According to r2SCAN, substitutional Na on the Ga site in β-Ga$_{2}$O$_{3}$ (C2/m, no. 12) (Ga_oct site, q = 0) has a d$_{NN}$(Na–O) of 2.06 angstrom, a distance from Na to each of its 2nd to 3rd closest O neighbors of 2.15 angstrom, a 4th shortest Na–O interatomic distance of 2.23 angstrom, a 5th shortest Na–O interatomic distance of 2.24 angstrom and a 6th shortest Na–O interatomic distance of 2.29 angstrom.